Simulation summary

Task: estimate the one-shot HSE06 on r2SCAN+rVV10 orbitals and geometries result for a slab model of the monoclinic HfO2 (001) surface (P21/c, free-standing, 6 cation layers) (2x1 cell, bare film, Ti-doped at 1 Hf sites, cell area 53 Å², dopants at the surface cation sites) (remark: the same calculation in r2SCAN+rVV10 missed its lab check; includes a lasting rearrangement of the host).
Answer: Ti seg. energy vs. mid-film position (favorable when negative) -0.991 eV per Ti